Computed values

[TASK] Si vacancy with added 2 H near the interface of pseudomorphic Si0.75Ge0.25 on Si(001), 3.4 angstroms inside the silicon from interface 1 (remark: one site in one model; the same calculation in HSE06 missed its lab check): Fermi level position above the Si₀.₇₅Ge₀.₂₅ VBM where the stable charge state changes between 0 and -1 = 0.54 eV
[TASK] Si dangling bond (backed by two Si and one O) with added O near the interface of SiO2 on Si0.75Ge0.25(001) strained to Si, 0.8 Å from interface 2 on the Si₀.₇₅Ge₀.₂₅ side (remark: one site in one model; one charge is only metastable; a lower structure may be missing; the passivant also bonds to other atoms; the same calculation in HSE06 missed its lab check): Fermi level position above the Si₀.₇₅Ge₀.₂₅ VBM where the stable charge state changes between +1 and 0 = -0.22 eV